Crystal & Space group & Theory & n-type pinning energy below the CBM [eV] & p-type Fermi-level pinning energy above the valence-band maximum [eV] \\
\hline
Al4CO4 & Cmc21 & the study of doping limits (r2SCAN+rVV10, against HSE06's band edges) & -0.37 & 1.36 \\
CuPt-ordered Ga$_{0.5}$Al$_{0.5}$As & R3m & the study of doping limits (r2SCAN+rVV10, against HSE06's band edges) & -0.26 & -0.52 \\